- tetragonal K$_{2}$Na$_{4}$Co$_{2}$O$_{5}$ in P4$_{2}$/mnm: r2SCAN+U net magnetization 0.0 μ_B/atom
- Fe5CoGaGe in P4/mmm: DFT (r2SCAN) net magnetization 1.9 μ_B/atom